DFT results

Cl-transfer step from adsorbed BH2Cl to the Mo(111) surface, BH2Cl* → BH2* + Cl*
functional: optB88-vdW//rev-vdW-DF2
remark: the same calculation in rev-vdW-DF2 missed its lab check
forward barrier E_a,fwd, referenced to the adsorbed reactant: 0.03 eV
transition-state energy relative to the gas-phase reactant: -2.47 eV

Pca2_1 ZrO2 (001) slab in vacuum (6 cation layers), c polar, 53 Å² 1×2 cell, 2 × (OH⁻ on the P+ surface, H⁺ on the P− surface), 1 Sr replacing Zr in the outermost cation layer at P−, 1 oxygen vacancy per cell
functional: r²SCAN+rVV10
remark: not checked against measurements; sensitive to the arrangement of H; the k-mesh can miss a band edge
ionization energy at the positive polar face: 6.67 eV
IP on the negative side of the polarization: 6.52 eV
electron affinity (EA) on the face with positive polarisation charge: 2.66 eV
E_ea (negatively polarised face): 2.51 eV
theoretical band gap E_g (counting any surface states): 4.01 eV

gaseous AsCl, name: arsenic monochloride
functional: binary-encounter-Bethe (BEB) theory on Hartree-Fock orbitals with an ωB97M-V threshold
remark: not checked against measurements
electron-impact total ionization cross section (TICS) at 70 eV: 7.24 Å²
electron-impact total ionization cross section (TICS) at 100 eV: 6.73 Å²
electron-impact total ionization cross section (TICS) at 200 eV: 4.99 Å²
electron-impact total ionization cross section (TICS) at 500 eV: 2.77 Å²
electron-impact total ionization cross section (TICS) at 1000 eV: 1.64 Å²

Nb (space group Im-3m), substitutional Co impurity
functional: RPBE
remark: the same calculation in PBEsol missed its lab check
one third of the trace of the isotropic elastic dipole tensor, Tr(P)/3 (positive if the defect expands the lattice): -8.4 eV

gas-phase dissociation CF3NF2⁻ (much stretched) → CF3 + NF2⁻, parent molecule: pentafluoromethylamine
functional: ωB97M-V//ωB97X-D3(BJ)
remark: not checked against measurements
ΔE of dissociation at 0 K: 3.30 eV

F-transfer step from adsorbed CF3CO to the Ru(0001) surface, CF3CO* → CF2CO* + F*
functional: rev-vdW-DF2
remark: not checked against measurements
ΔE of reaction with adsorbates at infinite separation: -0.47 eV

OH-terminated bixbyite In2O3(111) with a bridging OH density of 3.4 nm⁻², surface O atom (bonded to 2 In, and to Si of the adsorbate; level with the adsorbate-free surface's top heavy atom) beside the adsorbed product of the step O-H* + SiMe3(NMe2) → O-SiMe3* + HNMe2, 0.56 nm⁻² coverage
functional: r²SCAN+rVV10
remark: the product may have lower forms
d_min(O–In): 2.25 Å
longest O–In bond: 2.30 Å
O(surface)-Si(adsorbate) bond distance: 1.64 Å

CaAg (space group Cmcm), no grain boundaries, completely diffuse surface scattering, orientation average
functional: RPBE + a Boltzmann size-effect model
remark: not checked against measurements; its bulk resistivity comes from a calculation that missed its lab check
thin-film resistivity at 295 K and 5 nm thickness: 26.6 micro-ohm cm
thin-film resistivity at 295 K and 10 nm thickness: 19.1 micro-ohm cm
thin-film resistivity at 295 K and 20 nm thickness: 15.0 micro-ohm cm
thin-film resistivity at 295 K and 50 nm thickness: 12.4 micro-ohm cm

calcium-doped HfO2 in the polar Pca2_1 phase, Ca on 3.12% of cation sites with compensating V_O on 1.56% of O sites, (001) film, -1% biaxial strain, one Hf31CaO63 SQS
functional: r2SCAN
remark: not checked against measurements
direction-averaged clamped-strain static permittivity: 20.6
static dielectric constant perpendicular to the film plane at constant strain: 21.8
⟨ε_∞⟩: 4.65
κ along the long axis a (static, fixed strain): 18.4
low-frequency dielectric constant along [010], clamped cell: 21.6
low-frequency dielectric constant along [001], the polar axis, at constant strain: 21.8

pseudomorphic Os on Cu(110)
functional: r²SCAN+rVV10
misfit strain ε_m, fcc (110) reference at equal volume per atom (tensile positive): -6.7 %

erbium-doped HfO2 in the polar Pca2_1 phase, Er on 6.25% of cation sites with compensating V_O on 1.56% of O sites, (111) film, +2% biaxial strain, one Hf30Er2O63 SQS
functional: LDA
remark: not checked against measurements; 4f levels left out
theoretical band gap E_g (counting any defect levels): 3.46 eV

(Mg, Hf)-codoped w-AlN with Mg on 16.7% and Hf on 16.7% of cation sites, (0001) monodomain film, in-plane biaxial strain +1%, a single quasi-random Al32Mg8Hf8N48 configuration
functional: r²SCAN+rVV10
remark: not checked against measurements
elastic constant C11: 303 GPa
elastic constant C12: 133 GPa
elastic constant C13: 122 GPa
elastic constant C33: 205 GPa
elastic constant C44: 107 GPa

perovskite BaTiO3 with 1 Sc for Ti and 1 Ta for Ti in 8 formula units, lowest arrangement found, stress-free, space group Cm, pseudocubic axes a ≤ b ≤ c
functional: LDA
remark: not checked against measurements; the cell is polar, so this may be a frozen ferroelectric's response; includes local shifts around the defects
ionic polarization calculated from formal charges: 15.7 μC/cm2

wurtzite GaN (space group P6_3mc), native Ga interstitial, most stable geometry for each charge state
functional: r2SCAN
remark: not checked against measurements
relaxation volume ΔV_rel of the +1 charge state, Fermi energy at the valence band edge: 20.2 Å³
relaxation volume (charge state +1, electron reservoir at the CBM): 25.9 Å³
biaxial strain coefficient of the formation energy ((001) plane, tensile strain positive) in charge state +1, Fermi energy at the valence-band maximum: -198 meV/%
lowest slope of formation energy vs. tensile strain among defect orientations, uniaxial stress along [100], charge +1, Fermi level at the valence band maximum: -111 meV/%
formation energy change per unit tensile strain under [100] uniaxial stress, highest value over orientations, q = +1, E_F at the valence band maximum: -45 meV/%

TiSi2(001) (Strukturbericht C54, clean surface), C atom (in C8H21N2Si; bonded to N and 3 C; one of 2 alike) of reacted SiH2(NHtBu)2 (split into C8H21N2Si (on Si and Ti) and H (on Si)), 0.64 nm⁻² coverage
functional: r²SCAN on r²SCAN+rVV10 geometries
remark: the thin slab distorts; the surface is metastable, as it has a lower form; other products may be lower
ground-state partial charge on C from Bader analysis: 0.34 e

a regular Al-O bond near the interface of amorphous Al2O3 on amorphous InGaZnO4, 0.3 Å into the amorphous InGaZnO4 from interface 1, total charge 0, reaction: among the atoms of Al-O + HF, a step that breaks In-O, In-O, In-O, In-O, In-O, O-Al and O-H and forms In-F, In-O, In-O, In-O, In-O, O-Al and O-H
functional: r²SCAN + harmonic transition-state theory
remark: one path at one site in one model; a more direct path may be much lower; may include a change elsewhere in the stack; only H's modes are counted, with one too many at the saddle; no tunnelling; not checked against measurements
forward H/D kinetic isotope effect at 125 °C: 1.9
forward H/D kinetic isotope effect at 400 °C: 1.4
reverse H/D kinetic isotope effect at 125 °C: 1.3
reverse H/D kinetic isotope effect at 400 °C: 1.1

single Cu adatom on a pseudomorphic Co overlayer two atomic layers thick on Cu(100)
functional: RPBE
remark: the same calculation in r2SCAN+rVV10 missed its lab check on metal adatoms; the added element's arrangement is assumed
atomic adsorption energy with respect to the isolated atom (negative means binding): -2.693 eV

cyclo[CCCCHCHCH] adsorbed on Ir(211)
functional: rev-vdW-DF2
remark: this method missed its lab check
formation energy referenced to gas-phase CH4 and H2: 6.01 eV

freestanding rutile-type GeO2 (P42/mnm) nanosheet with (101) faces and a thickness of 6 cation layers, ε_xx = ε_yy = +2%, clean slab
functional: r²SCAN+rVV10
remark: not checked against measurements
average metal–oxygen bond distance for surface O bonded to 2 cations: 1.77 Å
average Bader charge of 2-fold coordinated surface O: -1.18 e
average metal–oxygen bond distance for surface O bonded to 3 cations: 1.91 Å
average Bader charge of 3-fold coordinated surface O: -1.26 e

unsupported 8-cation-layer Hf0.5Zr0.5O2 (112) slab cleaved from the tetragonal P42/nmc phase, Miller indices referred to a 3.6 × 3.6 × 5.2 Å cell, alternating Hf and Zr planes, 1 O each replaced by 2 F per surface per 37 Å² cell
functional: r²SCAN+rVV10
remark: not checked against measurements; the film left that phase as it relaxed, and what it became depends on the search; the k-mesh can miss a band edge
ionisation energy I (mean of top and bottom faces): 8.18 eV
electron affinity referenced to the mean vacuum level of the two surfaces: 3.72 eV
theoretical band gap E_g (counting any surface states): 4.45 eV

gas-phase dissociative electron attachment e⁻ + Si(nBu)Cl3 → SiCl3 + nBu⁻
functional: B2GP-PLYP-D3(BJ)//ωB97X-D3(BJ)
remark: not checked against measurements
minimum energy thermochemically required for the reaction at 0 K: 3.97 eV

gas-phase DEA reaction SOBr2 + e⁻ → SBr2⁻ + O
functional: B2GP-PLYP-D3(BJ)//ωB97X-D3(BJ)
remark: not checked against measurements
minimum energy thermochemically required for the reaction at 0 K: 1.92 eV

wurtzite Al0.67Sc0.33N(0001) film sandwiched between two Au(111) electrodes under short-circuit boundary conditions, monodomain ferroelectric 8 cation layers thick, fcc Au strained to be commensurate with it, less abundant cation ordered into zigzag chains, sharp interfaces
functional: TASK on r²SCAN+rVV10 geometries
remark: the same calculation in HSE06 missed its lab check; an electrode reconstructed
electron injection barrier at the electrode from which the polarization points away: 2.68 eV
φ_Bn at the interface where P points from the film into the electrode: 1.83 eV
hole barrier Φ_h at the interface with negative bound polarization charge: 1.03 eV
hole Schottky barrier height with polarization pointing toward the interface: 1.89 eV

product-side complex on the gas-phase ligand-exchange pathway from ScBr3 + AlCl3 to ScBr2Cl + AlBrCl2, singlet state
functional: r²SCAN-D4//ωB97X-D3(BJ)
remark: not checked against measurements
ΔH(298 K) relative to separated reactants: -158.7 kJ/mol